formula, space group, system, functional, remark, result
HfTi₂O₆, P-1, -, r²SCAN+rVV10, -, ΔH_f -3.49 eV atom⁻¹
Pt₆InGa₅, Pmmn, -, r²SCAN, -, magnetization M 0.00 μB per atom
ZrSn₂, P6₂22, (11-20) facet, r²SCAN, -, surface formation energy 1.18 J m-2
orthorhombic SrZrO₃, Pnma, Hᵢ, r²SCAN, may include the filling of a band, interstitial hydrogen binding energy -2.65 eV
Ta49Si23, P422, "neutral Ta vacancy, Ta-rich", r²SCAN, -, E_f -0.21 eV
scheelite-type BaWO₄, I4₁/a, -, r²SCAN+rVV10, -, V/N 16.5 Å3/atom
Zr₄Al₂N, Pmma, -, GGA-PBEsol, -, density 5.58 g/cm³; formation energy ΔE_cp relative to the most competing phases 185 meV atom⁻¹; DOS at the Fermi level 0.69 per eV per atom
Ga₁₃SbAs₇P₇, R3, -, HSE, -, magnetization M 0.00 μB per atom